{"compound": "rhombohedral RbHoSe₂(101̄4) covered by X₁-La₂SiO₅(100)", "method": "r2SCAN+rVV10", "work of separation [J/m²]": 0.778, "shortest distance across [Å]": 2.13, "interface dipole [eV]": -0.767}